Formula & Space group & Case & Functional & Calculated largest energy gap near the Fermi level [eV] & Calculated E$_{gap}$ (HOMO-LUMO) [eV] \\
\hline
Cd$_{6}$S$_{5}$Se & P3m1 & neutral S vacancy (site 2 of 5), 36-atom cell & PBE0@PBE & 2.483 & 2.483 \\